First-principles data

Calculations on scheelite-type CaMoO₄ in I4₁/a with r2SCAN+rVV10 yield a magnetic moment of 0.00 Bohr magnetons per atom.

Calculations on AgInTe2 in I-42d with r2SCAN yield a magnetic moment of 0.00 Bohr magnetons per atom.

With r2SCAN, we obtain for intermetallic Zr₆NiGa₂ in P6̄2m (remark: the magnetic order is undecided) a magnetic moment of 0.08 Bohr magnetons per atom.

Calculations on LiTiIrAl in F-43m with r2SCAN yield a magnetic moment of 0.16 Bohr magnetons per atom.

With r2SCAN, we obtain for intermetallic HfReMn in Amm2 a magnetic moment of 0.00 Bohr magnetons per atom.

With r2SCAN, we obtain for La2Ru in Pnma a magnetic moment of 0.00 Bohr magnetons per atom.

Calculations on RhPt2Bi4 in C2/m with r2SCAN yield a magnetic moment of 0.00 Bohr magnetons per atom.

Calculations on the thallium mercury tin bromide Tl₂₄Hg₇SnBr₄₀ in I4̄m2 with HSEsol yield a magnetic moment of 0.00 Bohr magnetons per atom.

With r2SCAN, we obtain for the scandium sulfide Sc₂S in P6₃/mmc (remark: the magnetic order is undecided) a magnetic moment of 0.48 Bohr magnetons per atom.

Calculations on the gallium selenide Ga₂Se₃ in P3̄m1 with r2SCAN+rVV10 yield a magnetic moment of 0.00 Bohr magnetons per atom.

Calculations on FeSb₃C₈N₈H₂₀F₂₄ in P1 with HSE06+D3 (remark: the magnetic order is undecided) yield a magnetic moment of 0.05 Bohr magnetons per atom.

Calculations on intermetallic Sc₃Cu₄Ga₄ in Immm with r2SCAN yield a magnetic moment of 0.00 Bohr magnetons per atom.